First-principles data

Zr3CN (R-3), (0001) surface, 5.3 Å film by PBE => average DOS within approximately ±0.2 eV of the Fermi level 0.760 states/eV per atom
tetragonal MoSi₂ by AM05 => average DOS within approximately ±0.2 eV of the Fermi level 0.088 states/eV per atom
AlCu (R-3m), (10-10) surface, 6.4 Å film by PBE => average DOS within approximately ±0.2 eV of the Fermi level 0.318 states/eV per atom
VNbCN (P3m1), (11-20) surface, 5.8 Å film by PBE => average DOS within approximately ±0.2 eV of the Fermi level 0.776 states/eV per atom
MnVP₂ (Pmn2₁), (010) surface, 10.6 Å film by PBEsol (remark: doubtful) => average DOS within approximately ±0.2 eV of the Fermi level 0.838 states/eV per atom
B2 CoFe, (110) surface, 8.0 Å film by r2SCAN => average DOS within approximately ±0.2 eV of the Fermi level 0.459 states/eV per atom, spin polarization near the Fermi level -33.50 %, largest atomic spin magnetic moment 3.127 μ_B
W₄Mo (R-3m) by PBE => average DOS within approximately ±0.2 eV of the Fermi level 0.454 states/eV per atom
TaNb₂ (Fmmm), (001) surface, 21.1 Å film by PBE => average DOS within approximately ±0.2 eV of the Fermi level 1.387 states/eV per atom
HfSTe (P3m1), 2D form, 5 layers by PBE+D3(BJ) => average DOS within approximately ±0.2 eV of the Fermi level 0.221 states/eV per atom
PtPdSi₂ (Pmc2₁), (010) surface, 6.1 Å film by vdW-DF-cx => average DOS within approximately ±0.2 eV of the Fermi level 0.483 states/eV per atom
MnZn (Pm-3m), (110) surface, 10.4 Å film by PBEsol => average DOS within approximately ±0.2 eV of the Fermi level 0.784 states/eV per atom, spin polarization near the Fermi level -57.21 %, largest atomic spin magnetic moment 3.363 μ_B
2H-TaS₂, 2D form, 2 layers by LDA (VWN) => average DOS within approximately ±0.2 eV of the Fermi level 0.747 states/eV per atom
Co, (0001) film, about 8 Å thick, with Pd for the outermost Co by RPBE => average DOS within approximately ±0.2 eV of the Fermi level 1.001 states/eV per atom, spin polarization near the Fermi level -61.74 %, largest atomic spin magnetic moment 1.754 μ_B
La₃ScGe₃ (P-6m2), (11-20) surface, 11.7 Å film by PW91 => average DOS within approximately ±0.2 eV of the Fermi level 0.657 states/eV per atom
TaW, (100) surface slab, about 11 Å thick, with Al for the outermost W by PBEsol => average DOS within approximately ±0.2 eV of the Fermi level 0.675 states/eV per atom
D03 Fe₃Ga, (110) surface, 4.0 Å film by PBEsol => average DOS within approximately ±0.2 eV of the Fermi level 1.082 states/eV per atom, spin polarization near the Fermi level -45.58 %, largest atomic spin magnetic moment 2.593 μ_B
PdNi (R-3m), (11-20) surface, 8.0 Å film by PBEsol => average DOS within approximately ±0.2 eV of the Fermi level 1.651 states/eV per atom, spin polarization near the Fermi level -80.48 %, largest atomic spin magnetic moment 0.959 μ_B
WMo (Pmm2) by PBE => average DOS within approximately ±0.2 eV of the Fermi level 0.532 states/eV per atom
HfNbSe₄ (P2/m) by r2SCAN+rVV10 => average DOS within approximately ±0.2 eV of the Fermi level 0.387 states/eV per atom
ZnPb (Pm-3m), (110) surface, 15.5 Å film by WC => average DOS within approximately ±0.2 eV of the Fermi level 0.474 states/eV per atom
AuIn (P4/mmm), (110) surface, 13.0 Å film by revPBE+D3(BJ) (remark: doubtful) => average DOS within approximately ±0.2 eV of the Fermi level 0.300 states/eV per atom
monoclinic CoGe by MS2 => average DOS within approximately ±0.2 eV of the Fermi level 0.461 states/eV per atom
TaB (Cmcm), (001) surface, 9.4 Å film by r2SCAN => average DOS within approximately ±0.2 eV of the Fermi level 0.250 states/eV per atom
L12 La₃In (Pm-3m), (111) surface, 5.9 Å film by r2SCAN => average DOS within approximately ±0.2 eV of the Fermi level 1.256 states/eV per atom